r²SCAN+rVV10 gives a surface Al atom (bonded to 6 Ni and 2 Al, and to F of the adsorbate; 0.2 Å above the adsorbate-free surface's top heavy atom; one of 2 alike) beside intact adsorbed SiF4 on bare NiAl(110) (coverage 1.08 per nm²) (remark: partly dissociated, with a bond stretched by over 18%) a distance from Al to its nearest bonded Ni neighbour of 2.50 Å, a d_max(Al–Ni) of 2.72 Å, a min. Al-Al bond distance of 2.88 Å, an Al-Al bond length (max) of 2.90 Å and an Al–F bond length to the adsorbate of 1.83 Å.